Calculated properties

crystal; symmetry; case; theory; remark; result
O₂ adsorbed at Ru(0001) with 1.9 nm⁻² of pre-adsorbed Me-amd; -; 1.59 nm² cell, Me-amd: N,N'-dimethylacetamidinate; rev-vdW-DF2; "an adsorbed state may be short-lived; only a state on top of the layer, and a chemisorbed one may have been missed"; O-O bond length within the adsorbate 1.26 Å
rock-salt PbS; -; phosphorus interstitial defect; DD-RSH-CAM; "a lower state may be missing; spin-orbit coupling matters here, and is left out; this method missed its lab check"; "transition level above valence band (+3/-1) 0.32 eV; transition level below conduction band (+3/-1) 0.27 eV"
Si₀.₅Ge₀.₅(100) (2×1), H-capped on every dimer atom, with 0.8 nm⁻² of the H exchanged for Cl; -; recoil ejection of SiCl from the surface, kick along the outward normal to the group SiCl as a whole, which has 3 Si-Ge bonds to the surface and whose Si lies 1.94 Å below the highest atom, 1.22 nm² cell at 0 K, one trajectory after a recoil of 8.045 eV; r²SCAN molecular dynamics; -; largest displacement in the slab (as the SiCl comes clear) 1.15 Å
SiO₂(101) (α-cristobalite, 4.9 single silanols/nm²); -; "band of the bend of OH bonded to Si (mixed with the motion of the slab's own bonds; the lower in wavenumber of 2 such; one mode per cell) at the reacting site after the step O-HfBr3* + NH3 → O-HfBr2(NH2)* + HBr (earlier: HfBr4 binds at O-H and loses Br as HBr), 1.6 nm² cell"; r²SCAN+rVV10; "the product may have lower forms; less sure, as it couples to atoms that were held"; share of the named motion in the band 71 %
amorphous Si2N2O with 1.7 NH2, 3.4 OH and 3.4 NH per nm²; -; "etch step (*NH)(*O)SiF2 + HF(g) + NH3(g) → (*NH)SiF3 + *OH + NH3(g) (HF breaking the Si-O back bond, with NH3 as the proton's relay; once the site has reacted with 1 HF), at the Si that starts bonded to F at 1.58, F at 1.60, O at 1.62 and N at 1.68 Å, whose 1.62 Å bond breaks, 1.18 nm² cell"; rev-vdW-DF2//r²SCAN+rVV10; "not checked against measurements; a better way to the gas may need less; its edge-sharing tetrahedra may be unusually reactive; one patch of a glass that a learned potential made; one site of one small amorphous model; the surface is metastable, as it has a lower form"; desorption energy of the gaseous product 0.19 eV
Ir(111)-(2×2) with 0.25 ML of O in fcc sites; -; "O atom (bonded to C and Ti, and to Ir of the surface; one of 3 alike) of intact adsorbed Ti(OMe)4, coverage 0.98 per nm²"; PBEsol ΔSCF on r²SCAN+rVV10 geometries; "not checked against measurements; a bond of the surface opens"; core-level O 1s binding-energy shift (relative to O bonded to C and Ti in gaseous Ti(OMe)4, after adding the adsorbate-free surface's work function) -0.27 eV
cubic Y2O3; Ia-3; Si on Y's site next to a vacancy of O, charge +1, C1 symmetry, atom: the defect's Si, with 3 O as neighbours; r2SCAN; -; "on-site force constant (stiffest axis, with all other atoms held) 23.2 eV/Å²; on-site force constant (middle axis, with all other atoms held) 21.1 eV/Å²; on-site force constant (softest axis, with all other atoms held) 16.6 eV/Å²"
am-Ga₂O₃; -; "O atom (neighbours Ga at 1.85 Å (which has 5 O), Ga at 1.89 Å (5 O), Ga at 1.97 Å (4 O); 2.64 Å from the defect) at interstitial H (charge -1; as H on metal; nearest metals Ga at 1.6 Å, Ga at 2.5 Å, Ga at 3.0 Å, Ga at 3.2 Å and Ga at 3.3 Å)"; r2SCAN; "not checked against measurements; a learned potential made the glass; usually not the lowest form at this charge; includes a lasting rearrangement of the glass; without the cell's charged background, about 0.2 eV higher per unit of positive charge; with the core hole its sign may differ"; "initial-state O 1s binding-energy shift (relative to its element's mean in the defect-free film) -0.53 eV; initial-state O 1s binding-energy shift (relative to the same atom without the defect) -0.65 eV"
gaseous YHEt2; -; name: diethylhydridoyttrium; G0W0@ωB97X-D3(BJ)//ωB97X-D3(BJ); not checked against measurements; "binding energy of occupied level 7 (counted from the highest, with levels of like energy grouped) 15.3 eV; binding energy of occupied level 8 (counted from the highest, with levels of like energy grouped) 15.6 eV; binding energy of occupied level 9 (counted from the highest, with levels of like energy grouped) 19.7 eV; binding energy of occupied level 10 (counted from the highest, with levels of like energy grouped) 24.0 eV; binding energy of occupied level 11 (counted from the highest, with levels of like energy grouped) 31.7 eV"
clean α-Al₂O₃(0001) surface; -; "C atom (bonded to 2 H, N and C; one of 2 alike) of intact adsorbed HNEt2, coverage 0.73 per nm²"; r²SCAN+rVV10; -; "shortest bond length C-H 1.09 Å; longest bond length C-H 1.10 Å; bond length C-N 1.50 Å; bond length C-C 1.52 Å; height above the adsorbate-free surface's top heavy atom 2.8 Å"
otherwise Cl-covered Si(001)-2×1; -; reaction P(SiH3)3(g) → P(SiH3)2* + SiH3* (dissociative adsorption) at the two atoms of one dimer (bare Si and bare Si), 2.36 nm² cell; transition-state theory on r²SCAN+rVV10; this method missed its lab check on barriers; log10 of the rate constant of crossing the barrier in s⁻¹ (from the adsorbed state, 1000 °C) 11.3
hydrogen-free diamond(100) (2×1) symmetric-dimer surface; -; Cl atom (bonded to Mo, and to C of the surface) of intact adsorbed MoO2Cl2, coverage 0.99 per nm²; PBEsol ΔSCF on r²SCAN+rVV10 geometries; "not checked against measurements; partly dissociated, with a bond stretched by over 18%"; core-level Cl 2p3/2 binding-energy shift (relative to Cl bonded to Mo in gaseous MoO2Cl2) -0.97 eV
the first intermediate in the aqueous cleavage of the Si-N bond of SiF3-NHSiF3 (a cluster model of silicon nitride) by acid hydrolysis with H3O⁺; -; "3 further explicit waters, etchant at 1 mol/L, associative path; at this point: adduct"; ωB97M-V/SMD//B3LYP-D4; -; "Si-N Wiberg bond order (bond to the leaving group) 0.74; intrinsic atomic orbital charge on the central Si 2.01 e; intrinsic atomic orbital charge on the leaving N -1.23 e; Si-O Wiberg bond order (new bond) 0.41"
the reaction CH2C(C)CH2* → CH2C(C)CH* + H* on Al/Cu-terminated η2-CuAl(001) (axes b < c < a); -; -; harmonic transition-state theory on RPBE//rev-vdW-DF2; -; "log10 of the forward rate constant in s⁻¹ (200 °C) -6.6; log10 of the forward rate constant in s⁻¹ (300 °C) -3.1; log10 of the forward rate constant in s⁻¹ (400 °C) -0.7; log10 of the backward rate constant in s⁻¹ (300 °C, per site at unit coverages) 6.4"
zinc-blende GaP; -; oxygen at the phosphorus position next to oxygen at the phosphorus position, charge -2, C1 symmetry, local vibrational mode: the highest of 5, mainly a stretch of Ga-O; RPBE at r²SCAN's lattice; the cell may be too small; harmonic wavenumber (64-site cell, one k-point) 576 cm-1
excess oxygen atom in a-Ta₅₀C₂₅N₂₅; -; in one cell, at the most stable site, with nearby atoms Ta 1.99, Ta 2.01, Ta 2.21 Å away, without zero-point energy; PBEsol on rescaled r²SCAN geometries; "not checked against measurements; a most stable site has a host atom moved to another place, and a lower one may have been missed; a learned potential made the glass"; solution energy at the most stable site (per atom, from triplet O2 gas) -4.19 eV